First-principles data

We ran CCSD(T)//ωB97X-D3(BJ) on the gas-phase dissociative ionization e⁻ + ZnEt(NH2) → ZnEt⁺ + NH2 + 2 e⁻ (remark: not checked against measurements) and found that its thermochemical threshold at 0 K is 10.65 eV.

We ran r2SCAN+rVV10 on the reaction Si-O + H2 → Si-H + H-O of one molecule with one Si-O bond in PSG with a cation fraction P/(P + Si) of 1/9 (model Si32P4O74) (at one 1.63 Å bond picked for a low transition state, with the attacked Si bonded to 4 O, and the leaving O to 2 Si at an angle of 132° to the bond) (remark: the glass is a bond-switching model) and found that its zero-point contribution to the precursor-state energy (referenced to the gas-phase molecule and pristine glass) is 0.07 eV, its ZPE(TS) − ZPE(free gas) − ZPE(empty glass) is 0.12 eV and its zero-point contribution to the energy of reaction (referenced to the isolated molecule and pristine glass) is 0.24 eV.

When Ga on Si's site next to P on Si's site in alpha-quartz SiO2 (P3221) (charge -1, spin 1/2, about C1 symmetry, nucleus: O with 1 P at 1.60 Å and 1 Si at 1.61 Å, 1.6 Å from the atom with the most spin) is calculated with DD-PBE0 on HSE06 geometries (remark: this charge is never the stable one), the isotropic ¹⁷O hyperfine constant A_iso is -24.2 MHz, the electron–nuclear dipolar coupling constant T for ¹⁷O (A∥ = A_iso + 2T) is -4.06 MHz, the e²qQ/h for ¹⁷O is -7.72 MHz and the integrated spin magnetization in the atom's Voronoi volume is 0.025 electrons.

When N on O's site next to N on O's site in monoclinic HfO2 (P21/c) (charge +3, at a 3-fold site of O, C1 symmetry, local vibrational mode: the only one, mainly a stretch of N-N) is calculated with RPBE at r2SCAN's lattice (remark: its lab check passed, but had no case like this), the wave number within the harmonic approximation is 1815 cm^-1.